CaVO2 (R-3m, #166), temperature: 300 by Boltzmann equation in r²SCAN -> mean width of the phonons, as a share of their frequency, at 300 K by the Boltzmann equation in r2SCAN 0.70 %, share of the lattice thermal conductivity that is tunnelling between modes at 300 K by the Boltzmann equation in r2SCAN 0.52 %
MnGe2O6 (P4_2/mnm, #136), temperature: 300, grain: 20 by Boltzmann equation in r²SCAN -> mean width of the phonons, as a share of their frequency, at 300 K by the Boltzmann equation in r2SCAN 0.82 %, share of the lattice thermal conductivity that is tunnelling between modes at 300 K by the Boltzmann equation in r2SCAN 1.57 %